Q: What does PBEsol on HSE06 geometries give for antisite Si on the C sublattice in zinc blende SiC (3C polytype, charge +1, spin 1/2, about Cs symmetry, nucleus: C with 4 Si at 1.88 to 1.90 Å, 3.1 Å from the atom with the most spin, mean of 2 alike)?
A: The ¹³C isotropic hyperfine parameter a_iso is 4.27 MHz, the anisotropic ¹³C HFC A_aniso (A∥ = A_iso + 2A_aniso) is 4.81 MHz and the N↑ − N↓ in the atom's Voronoi cell is 0.045 electrons.

Task: estimate the r²SCAN on HSE06 geometries result for a complex of a S substitutional and a S substitutional in diamond (C) (charge -1, spin 1/2, about Cs symmetry, nucleus: C with 3 C at 1.50 to 1.52 Å and 1 S at 1.78 Å, 1.78 Å from the atom with the most spin, mean of 2 alike) (remark: in a test radical the isotropic part was over 25% off the all-electron value).
Answer: ¹³C isotropic hyperfine parameter a_iso 25.1 MHz and anisotropic ¹³C HFC A_aniso (A∥ = A_iso + 2A_aniso) 3.71 MHz